## Cs2Cr2UO15N2 [P-1]
r2SCAN shifted to the HSE06 gap results
photon energy at which the direct absorption coefficient reaches 1 μm⁻¹: 3.96 eV
computed absorption onset energy minus bandgap: 0.00 eV
photon energy at which the direct absorption coefficient reaches 10 μm⁻¹: 4.19 eV
linear absorption coefficient (direct transitions, 589 nm): 0.00 per μm
η_max of an ideal 0.5 μm thick solar cell (direct transitions only): 0.0 %

## Ca2ScOsO6 [P21/c]
r2SCAN results
C46: -0.6 GPa

## GaCuPt6 [Fm-3m]
r2SCAN results
CIELAB lightness: 84
CIELAB a*: -4
CIE b*: 2
CIELAB chroma: 5

## RbAsSeO6 [P312]
HSE06 results
computed E_gap: 4.80 eV

## BeCeH5 [Imm2]
r2SCAN results
partial DOS of Ce 5d states at EF per eV and Ce atom: 0.066
partial DOS of Ce 4f states at EF per eV and Ce atom: 0.37
partial DOS of H 1s states at EF per eV and H atom: 0.004

## Hg3As2Br2 [P-1]
HSE06 results
computed E_gap: 1.45 eV

## MnCo8S8 [Fm-3m]
r2SCAN results
average volume per atom: 14.8 Å³ per atom

## AlHg2NaF8 [C2/m]
HSE06 results
computed E_gap: 4.14 eV